Calculated properties

Calculations on Co replacing Si in zinc-blende Ge0.5Si0.5 (ordered structure, neutral charge state with 1 unpaired electron, defect concentration 1×10²⁰ cm⁻³) with HSE06 (partly with r2SCAN force constants) + T-matrix and Boltzmann transport (remark: the same calculation in r2SCAN missed its lab check; leaves out scattering by the defect's spin or reorientation; rough, as its electronic state depends on the k-points; the real, disordered material conducts heat much less well) yield an average inverse relaxation time for phonon-defect scattering at 0.5 THz (mass term only) of 0.0017 ns⁻¹, an average inverse relaxation time for phonon-defect scattering at 1 THz (mass term only) of 0.030 ns⁻¹, an average inverse relaxation time for phonon-defect scattering at 1.5 THz (mass term only) of 0.19 ns⁻¹, an average inverse relaxation time for phonon-defect scattering at 2 THz (mass term only) of 0.92 ns⁻¹, an average inverse relaxation time for phonon-defect scattering at 3 THz (mass term only) of 11 ns⁻¹ and an average inverse relaxation time for phonon-defect scattering at 4 THz (mass term only) of 6.5 ns⁻¹. With r2SCAN-D4/SMD//B3LYP-D4 with no outer waters, we obtain for the aqueous conversion of [Ba(H2O)9]²⁺ (tricapped trigonal prismatic, singlet) to [Ba(H2O)8]²⁺ (square antiprismatic, singlet) (water gained or lost referenced to the liquid) (remark: not checked against measurements) a standard Gibbs energy change (ΔG°, 25 °C) of 1.4 kJ mol⁻¹. With r2SCAN+rVV10, we obtain for the band of the umbrella of CH3 bonded to Si (3 modes per cell) at the reacting site after the step O-H* + SiMe3(NMe2) → O-SiMe3* + HNMe2 on AlN(10-10) fully covered with Al–OH and N–H groups (one adsorbate per top-layer Al or N) (cell covering 0.9 square nanometres) (remark: the product may have lower forms) a mean harmonic wavenumber weighted by IR intensity of 1255 cm-1 and a harmonic frequency with H replaced by D of 1000 cm-1. Calculations on As on Ga's site in zinc-blende GaP (space group F-43m) (charge -1, spin 1/2, about C3v symmetry, nucleus: Ga with 4 P at 2.35 to 2.36 Å, 6.97 Å from the atom with the most spin, mean of 3 alike) with DD-PBE0 on HSE06 geometries (remark: a mean over unlike nuclei or directions; the isotropic part lacks core polarization) yield a ⁶⁹Ga isotropic hyperfine coupling of 31.6 MHz and a ⁶⁹Ga anisotropic hyperfine parameter b (A∥ = a + 2b) of 1.16 MHz. Calculations on an O atom (bonded to 2 Ga and 1 Zn; 3.64 Å from the defect) at an O vacancy (charge +2; the missing O was bonded to 1 Ga and 3 Zn; nearest metals Zn at 1.7 Å, Zn at 2.4 Å, Ga at 2.4 Å, Zn at 3.0 Å and Ga at 3.3 Å) in In-Ga-Zn oxide (amorphous, 1:1:2 metal atomic ratio) with r2SCAN (remark: such values missed their lab check; a learned potential made the glass; includes a lasting rearrangement of the glass) yield a ¹⁷O C_Q of -3.32 MHz and an EFG tensor asymmetry of 0.68. With RPBE//rev-vdW-DF2, we obtain for atomic Cu adsorbed on Al-terminated θ-CuAl2(001) precovered with 6.8 I per nm² (1.46 nm² cell) (remark: the same calculation in rev-vdW-DF2 missed its lab check on clean surfaces; the surface itself rearranges; an adsorbed atom has sunk below the surface; an adsorbed state may be short-lived) a ΔE_form vs. Cu(s) of -0.27 eV and a change in adsorbate binding energy from the clean surface (positive = weakened, negative = strengthened) of -0.59 eV. With r2SCAN on r2SCAN+rVV10 geometries, we obtain for the reaction Ge-O + HBr → Ge-Br + H-O of one molecule with one Ge-O bond in amorphous GeO2 (lowest found in a search over such bonds) (remark: the same calculation in r2SCAN+rVV10 missed its lab check on reaction energies; a learned potential made the glass; the attacked bond doesn't fully break) a net reaction energy E_rxn (reference: molecule in vacuum and empty glass matrix, negative values favorable) of -0.82 eV. With PBEsol, we obtain for rock-salt SrO with 4 Be for Sr in 16 formula units (one quasi-random cell, stress-free, space group P1, pseudocubic axes a ≤ b ≤ c, single domain at 0 K and fixed strain) (remark: the same calculation in r2SCAN+rVV10 missed its lab check) a Tr(ε_static)/3 of 12.8, a static dielectric constant ε0 in the a direction of 11.2, a static permittivity in the b direction of 13.9 and a c-axis static κ of 13.4. Calculations on O3 on the (100) surface of rhodium with r2SCAN+rVV10//rev-vdW-DF2 (remark: the same calculation in rev-vdW-DF2 missed its lab check on binding energies; a stray imaginary mode, so a lower structure may lie near; some starts fell apart, so it may be short-lived) yield a harmonic ΔG_ads at 200 °C, 10 Pa of -2.42 eV, a harmonic ΔG_ads at 300 °C, 10 Pa of -2.18 eV and a harmonic ΔG_ads at 400 °C, 10 Pa of -1.94 eV. With LAK on r2SCAN geometries, we obtain for an O atom (bonded to 2 Ga and 1 Zn; 3.52 Å from the defect) at an O vacancy holding one H (charge +1; as H on metal; the missing O was bonded to 2 Ga and 1 Zn; nearest metals Ga at 1.6 Å, Ga at 2.0 Å, Zn at 2.5 Å, Zn at 3.1 Å and Zn at 3.3 Å) in amorphous GaZnO_x (Ga/Zn = 1/1) (remark: such values missed their lab check; a learned potential made the glass) a ¹⁷O C_Q of 4.72 MHz. With r2SCAN, we obtain for an O atom (bonded to 2 In and 1 Ga; 3.18 Å from the defect) at interstitial H (charge +1; as a hydroxyl; nearest metals Ga at 2.5 Å, In at 2.6 Å, In at 2.6 Å, In at 2.8 Å and Zn at 3.2 Å) in In-Ga-Zn oxide (amorphous, 2:3:1 metal atomic ratio) (remark: such values missed their lab check; a learned potential made the glass; includes a lasting rearrangement of the glass) a ¹⁷O C_Q of 5.36 MHz and an EFG tensor asymmetry of 0.28. Calculations on the removal of one surface atom as GeF(g) on Ge(100)-(2×1), with one Cl on each dimer atom, after replacing 6.3 Cl per nm² by F (1.28 nm² cell) with HSE06//r2SCAN+rVV10 (remark: not checked against measurements; an upper bound) yield an E_rem, lowest value among the sites found, any ligands sourced from the surface of 4.21 eV. Calculations on an O atom (bonded to 2 Ga and 1 Zn; 3.11 Å from the defect) at an O vacancy (charge +2; the missing O was bonded to 3 Ga; nearest metals Ga at 2.7 Å, Ga at 2.7 Å, Ga at 3.3 Å, Zn at 3.3 Å and Ga at 3.3 Å) in amorphous GaZnO_x (Ga/Zn = 2/1) with r2SCAN (remark: not checked against measurements; a learned potential made the glass; without the cell's charged background, about 0.2 eV higher per unit of positive charge; with the core hole its sign may differ) yield an O 1s XPS binding energy shift (initial-state approximation) referenced to the mean of all O sites in the defect-free film of -0.36 eV and an O 1s binding energy shift in the initial-state approximation, relative to the same atom without the defect of -0.08 eV. Calculations on the reaction O-H* + TiCl4 → O-TiCl3* + HCl (first ligand exchange) on hydroxylated monoclinic HfO2(-111), with 2.3 terminal OH, 2.3 bridging OH and 2.3 H2O per nm² (calculated in a cell of 1.31 square nanometers) with HSE06-D3(BJ)//r2SCAN+rVV10 (remark: not checked against measurements; includes a rearrangement of the surface; other bonds change too) yield an E(pre-reaction complex) − E(surface) − E(gas-phase reactant) of -2.39 eV. Calculations on one Nb adatom on free-standing 1L 1H-MoS2 with one substitutional Re (Re_Mo) (adsorption geometry, 81-atom sheet under periodic boundary conditions) with r2SCAN+rVV10 yield a highest occupied eigenvalue aligned to the electrostatic vacuum potential on the atom's side of -4.55 eV and a lowest unoccupied level relative to vacuum on the atom side of -4.05 eV. Calculations on the removal of one surface atom as NH3(g) on β-Si3N4(10-10) (4.5 NH2 nm⁻², 4.5 NH nm⁻²) covered with 1.5 nm⁻² of adsorbed HCl (simulation cell with a 1.32 nm² cross-section parallel to the surface) with HSE06//r2SCAN+rVV10 (remark: not checked against measurements; an upper bound) yield an E_rem, lowest value among the sites found, any ligands sourced from the surface of 0.68 eV.